At the PBEsol on r2SCAN+rVV10 geometries level, a free-standing rutile (P42/mnm) TiO2(110) slab with 6 cation layers (2×1 cell, bare, doped with 2 Lu for Ti and 1 O vacancy per 38 Å² cell, dopants in the second cation layer) (remark: not checked against measurements) shows a solution energy (taking up bixbyite Lu2O3 and giving off rutile TiO2) of 0.616 eV per Lu and a change on doping in the vacuum-level step (face near the dopants minus far face) of 0.31 eV.
According to LDA on r2SCAN+rVV10 geometries, a free-standing (001) film of 6 cation layers cut from polar orthorhombic (Pca21) Hf0.5Zr0.5O2 (polar axis c, Hf and Zr in alternate planes, 1×2 cell, with 2 × (OH⁻ added on the positive face and H⁺ added on the negative face), doped with 2 Lu for Hf and 1 O vacancy per 53 Å² cell, dopants in the outermost cation layer at the polarization's negative face) (remark: not checked against measurements) has a solution energy (taking up bixbyite Lu2O3 and giving off monoclinic HfO2) of -0.391 eV per Lu.
According to LDA on r2SCAN+rVV10 geometries, a freestanding (100)-oriented ZrO2 thin film 6 cation layers thick, cut from the ferroelectric orthorhombic Pca2_1 phase (polar axis c, 1×2 cell, bare, doped with 2 Lu for Zr and 1 O vacancy per 51 Å² cell, dopants in the second cation layer) (remark: not checked against measurements; the doped film is only metastable) has a solution energy (taking up bixbyite Lu2O3 and giving off monoclinic ZrO2) of 0.313 eV per Lu and a change on doping in the vacuum-level step (face near the dopants minus far face) of -0.31 eV.